Calculated properties

- O-site vacancy in a low-density amorphous InGaZnO4 model (4.75 g/cm³), simulation cell of 168 atoms, sample ID 6: DD-PBE0 (remark: a learned potential made the glass; not checked against measurements) trap depth below EC of the (+2/0) level, with the energetically preferred site taken for each charge 0.69 eV